First-principles data

RuNiAgAl2(110) (space group I4mm, no. 107), 4.2 Å film | PET-OMat-S (machine-learned potential) | surface energy 1.65 J/m2
ordered Zr0.5Ti0.5N(100) (space group Pmmn, no. 59), 4.6 Å film | PET-OMat-S (machine-learned potential) | surface energy 2.12 J/m2
CrN (space group P-6m2), (11-20) surface, 9.4 Å film | vdW-DF-C09 (remark: doubtful: it includes the strain energy of another functional's geometry) | surface energy 3.36 J/m2
zinc-blende AlP(110) (space group F-43m, no. 216), 17.4 Å film | PBE+D3(BJ) (remark: doubtful: it includes the strain energy of another functional's geometry) | surface energy 1.16 J/m2
Zn3SSe2(11-20) (space group P3m1, no. 156), 6.0 Å film | GGA-PBE | surface energy 0.35 J/m2
B2AsSb (space group R3m), (11-20) surface, 5.3 Å film | GGA-PBEsol | surface energy 1.37 J/m2
TiO2(010) (space group Pnma, no. 62), 3.7 Å film | MACE-MPA-0 (machine-learned potential) (remark: doubtful) | surface energy 0.33 J/m2; vs experiment: TiO2 (rutile, P42/mnm): mean surface energy = 2.2 J/m² (anhydrous surface)
wurtzite AlN(10-10), 16.2 Å film | GGA-PBEsol | surface energy 2.33 J/m2
In2TeS (space group Pmn21), (110) surface, 7.8 Å film | GGA-PBE (remark: doubtful: it includes the strain energy of another functional's geometry) | surface energy 0.09 J/m2
Fe3Co2(0001) (space group R-3m, no. 166), 12.3 Å film | LDA | surface energy 3.57 J/m2
fluorite-type CoSi2(111) (space group Fm-3m, no. 225), 12.3 Å film | GGA-PBE (remark: doubtful: it includes the strain energy of another functional's geometry) | surface energy 1.50 J/m2
Cu2Sb-type MnAlGe(001) (space group P4/nmm, no. 129), 5.8 Å film | GGA-PBEsol | surface energy 1.42 J/m2
LiAlPI (space group R3m), (11-20) surface, 4.2 Å film | LDA (remark: doubtful: the cells may differ in a second way, such as a distortion that only some of them made, so their differences needn't come from the stated change) | surface energy -0.26 J/m2
ordered GaAs0.8Sb0.2(11-20) (space group R3m, no. 160), 8.3 Å film | GGA-PBE | surface energy 0.49 J/m2
Ga2AsCl(100) (space group Pmn21, no. 31), 4.0 Å film | LDA (remark: doubtful: it includes the strain energy of another functional's geometry) | surface energy 0.38 J/m2
ordered TiNiGe0.5Si0.5(010) (space group P21/m, no. 11), 7.3 Å film | LDA (remark: doubtful: it includes the strain energy of another functional's geometry) | surface energy 2.86 J/m2